First-principles data

crystal & symmetry & system & method & remark & average electron effective mass [m0] \\
\hline
Y$_{4}$SeS$_{3}$Te$_{2}$ & C2 & - & r²SCAN & - & 0.42 \\
Pb$_{5}$S$_{2}$I$_{6}$ & C2/m & - & r2SCAN+rVV10 & - & 0.45 \\
BaMgO2 & Pnma & - & HISS+SOC & - & 0.52 \\
InGaSSe & P3m1 & sheet, 2 layers & LDA & - & 0.17 \\
CsKLiAlH$_{6}$ & F$\bar{4}$3m & - & AM05 & - & 0.46 \\
Ga$_{2}$Al$_{2}$NP$_{3}$ & P3m1 & - & HSE & - & 0.20 \\
KNaCu$_{2}$Te$_{2}$ & P$\bar{3}$m1 & - & SCAN+rVV10 & - & 0.11 \\
WMoSSe3 & P21/m & sheet, 2 layers & rVV10 & - & 0.84 \\
CsCrTe$_{2}$ & R$\bar{3}$m & - & GGA-PBEsol & - & 0.27 \\
Pd$_{2}$Ge$_{2}$S$_{4}$TeSe & Cm & - & mBEEF & - & 0.42 \\
NaCu$_{2}$CaYS$_{4}$ & P$\bar{4}$2m & - & r²SCAN & - & 0.36 \\
In$_{2}$SiS$_{2}$Se & P$\bar{1}$ & - & LDA & doubtful & 0.40 \\
Cs$_{2}$TiF$_{4}$Cl$_{2}$ & C2/m & - & LDA & doubtful & 8.17 \\
RbGeSbBr6 & P312 & - & HLE16 & - & 1.31 \\
Ca$_{3}$Bi$_{3}$As$_{2}$PSe$_{2}$S & P1 & - & GLLB-SC & - & 0.59 \\
RbLiH2Br2Cl2 & C2 & - & AM05 & - & 0.44 \\
PbGeI$_{4}$ & C2/m & 2D sheet, 3-layer slab & HSE & - & 0.24 \\
Rh4BiP3S4 & R3 & - & r²SCAN & doubtful & 1.64 \\
Sr$_{3}$Al$_{3}$SiGeNbO$_{14}$ & P3 & - & GGA-PBEsol & doubtful & 1.66 \\
ZnHfO$_{3}$ & R3c & - & AK13 & - & 0.52 \\
BSe & R3m & - & TASK & - & 0.38 \\
CdAt2 & Fdd2 & - & optPBE-vdW & - & 0.17 \\
InSb5Te9 & P31m & - & mBEEF & doubtful: the gap is so narrow that the bands may be inverted & 0.24 \\
Au4In4Te3Se5 & P1 & - & GAM & - & 0.30 \\
Sr$_{4}$TeSeH$_{4}$ & P2/m & - & BEEF-vdW & - & 0.45 \\
WO2Cl2 & Cc & sheet, 3 layers & r2SCAN+rVV10 & - & 0.51 \\
CrAlSe3 & P21/m & sheet, 2 layers & rVV10 & - & 0.87 \\
Pb5SSe3Te & I4mm & - & HISS & - & 0.37 \\
In$_2$MgSeSTe$_2$ & P1, #1 & - & mBEEF & - & 0.23 \\
In$_{3}$GaPSb$_{3}$ & Cm & - & HSE & - & 0.03 \\
Ga2Al2PSb2As & Pmm2 & - & HSE & - & 0.15 \\
Te$_{2}$Se & P6$_{3}$mc & 2D sheet, 2-layer slab & LDA (VWN) & - & 0.08 \\